Formula	Symmetry	Theory	Remark	Result
orthorhombic SrO3	Aea2, No. 41	SevenNet-0 (machine-learned potential)	doubtful: it relaxed to a cell whose proportions differ from the given one's by over 8%	shear modulus (VRH average) 15.65 GPa; aggregate Young's modulus Y (VRH) 43.23 GPa; highest Γ-point phonon frequency of the simulation cell 807.5 1/cm; polycrystalline Poisson's ratio ν (Hill average) 0.381; speed of sound (longitudinal, polycrystalline) 4.635 km/s; S-wave velocity of the polycrystalline material 2.029 km/s
trigonal SnInAg3AuNi6	P3m1, No. 156	PET-OMat-S (machine-learned potential)	-	shear modulus (VRH average) 36.19 GPa; aggregate Young's modulus Y (VRH) 97.92 GPa; single-crystal elastic constant C11 160.7 GPa; single-crystal elastic constant C12 83.54 GPa; single-crystal elastic constant C13 80.94 GPa; single-crystal elastic constant C33 189.2 GPa
orthorhombic ZrSrBaS2Te2	Cmcm, No. 63	PET-OMat-S+D3(BJ) (machine-learned potential)	-	shear modulus (VRH average) 22.89 GPa; aggregate Young's modulus Y (VRH) 59.38 GPa; highest Γ-point phonon frequency of the simulation cell 435.9 1/cm; polycrystalline Poisson's ratio ν (Hill average) 0.297; speed of sound (longitudinal, polycrystalline) 3.966 km/s; S-wave velocity of the polycrystalline material 2.131 km/s
tetragonal Sn2SiGeO8	I-4m2, No. 119	GGA-PBEsol	-	shear modulus (VRH average) 81.33 GPa; aggregate Young's modulus Y (VRH) 214.5 GPa; single-crystal elastic constant C11 341.4 GPa; single-crystal elastic constant C12 73.09 GPa; single-crystal elastic constant C13 137.9 GPa; single-crystal elastic constant C33 424.7 GPa
monoclinic YCaS2	C2/m, No. 12	PET-OMat-S (machine-learned potential)	-	shear modulus (VRH average) 45.62 GPa; aggregate Young's modulus Y (VRH) 112.8 GPa; single-crystal elastic constant C11 129.1 GPa; single-crystal elastic constant C12 35.73 GPa; single-crystal elastic constant C13 49.31 GPa; single-crystal elastic constant C33 114.8 GPa
orthorhombic Pt3NiRh3	Cmcm, No. 63	PET-OMat-S (machine-learned potential)	-	shear modulus (VRH average) 98.47 GPa; aggregate Young's modulus Y (VRH) 259.1 GPa; highest Γ-point phonon frequency of the simulation cell 227.8 1/cm; enthalpy of mixing ΔH_mix from the I4/mmm end members Rh3Ni4 and Rh3Pt4 -26.43 meV per atom; polycrystalline Poisson's ratio ν (Hill average) 0.316; speed of sound (longitudinal, polycrystalline) 4.814 km/s
HfTa4Ti3Si4	Amm2	MACE-MPA-0 (machine-learned potential)	-	shear modulus (VRH average) 95.82 GPa; aggregate Young's modulus Y (VRH) 244.1 GPa; highest Γ-point phonon frequency of the simulation cell 343.4 1/cm; enthalpy of mixing ΔH_mix from the P4/mbm end members TaTiSi and HfTaSi 9.146 meV per atom; polycrystalline Poisson's ratio ν (Hill average) 0.274; speed of sound (longitudinal, polycrystalline) 5.585 km/s
orthorhombic NiCo3SiGe	Pmn2_1, No. 31	MACE-MPA-0 (machine-learned potential)	-	shear modulus (VRH average) 80.10 GPa; aggregate Young's modulus Y (VRH) 212.6 GPa; polycrystalline Poisson's ratio ν (Hill average) 0.327; speed of sound (longitudinal, polycrystalline) 6.114 km/s; S-wave velocity of the polycrystalline material 3.098 km/s; Debye temperature from elastic constants 462.8 K
monoclinic FeMn2	C2/m, No. 12	MEAM (force field)	-	shear modulus (VRH average) 37.65 GPa; aggregate Young's modulus Y (VRH) 104.0 GPa; polycrystalline Poisson's ratio ν (Hill average) 0.381; speed of sound (longitudinal, polycrystalline) 5.103 km/s; S-wave velocity of the polycrystalline material 2.236 km/s; Debye temperature from elastic constants 326.7 K
RuIrPd	P3m1	PET-OMAD-S (machine-learned potential)	-	shear modulus (VRH average) 128.5 GPa; aggregate Young's modulus Y (VRH) 334.4 GPa; single-crystal elastic constant C11 521.5 GPa; single-crystal elastic constant C12 192.4 GPa; single-crystal elastic constant C13 154.7 GPa; single-crystal elastic constant C33 477.8 GPa
Pd2Cu3Ga8	Cmmm	PET-OMat-S (machine-learned potential)	doubtful: it relaxed to a cell whose proportions differ from the given one's by over 8%	shear modulus (VRH average) 12.49 GPa; aggregate Young's modulus Y (VRH) 35.67 GPa; polycrystalline Poisson's ratio ν (Hill average) 0.428; speed of sound (longitudinal, polycrystalline) 3.650 km/s; S-wave velocity of the polycrystalline material 1.296 km/s; Debye temperature from elastic constants 172.2 K
monoclinic Zn2HgMgSe4	Cm, No. 8	SevenNet-l3i5 (machine-learned potential)	-	shear modulus (VRH average) 17.15 GPa; aggregate Young's modulus Y (VRH) 45.99 GPa; polycrystalline Poisson's ratio ν (Hill average) 0.341; speed of sound (longitudinal, polycrystalline) 3.659 km/s; S-wave velocity of the polycrystalline material 1.797 km/s; Debye temperature from elastic constants 202.2 K
rhombohedral Y2Se3	R-3c, No. 167	PET-OMat-S (machine-learned potential)	-	shear modulus (VRH average) 21.41 GPa; aggregate Young's modulus Y (VRH) 57.20 GPa; single-crystal elastic constant C11 85.31 GPa; single-crystal elastic constant C12 49.01 GPa; single-crystal elastic constant C13 43.41 GPa; single-crystal elastic constant C33 81.48 GPa
monoclinic ZnCd2S2Te	Cm, No. 8	PET-OMat-S (machine-learned potential)	-	shear modulus (VRH average) 18.43 GPa; aggregate Young's modulus Y (VRH) 49.06 GPa; polycrystalline Poisson's ratio ν (Hill average) 0.331; speed of sound (longitudinal, polycrystalline) 3.843 km/s; S-wave velocity of the polycrystalline material 1.931 km/s; Debye temperature from elastic constants 214.9 K
Y3Au2Zn3	Cmcm	PET-OMAD-S (machine-learned potential)	-	shear modulus (VRH average) 23.25 GPa; aggregate Young's modulus Y (VRH) 63.49 GPa; polycrystalline Poisson's ratio ν (Hill average) 0.365; speed of sound (longitudinal, polycrystalline) 3.571 km/s; S-wave velocity of the polycrystalline material 1.644 km/s; Debye temperature from elastic constants 200.9 K
orthorhombic AgCuNa4Cl6	Cmmm, No. 65	r²SCAN	-	shear modulus (VRH average) 15.43 GPa; aggregate Young's modulus Y (VRH) 40.08 GPa; highest Γ-point phonon frequency of the simulation cell 248.8 1/cm; polycrystalline Poisson's ratio ν (Hill average) 0.298; speed of sound (longitudinal, polycrystalline) 4.132 km/s; S-wave velocity of the polycrystalline material 2.215 km/s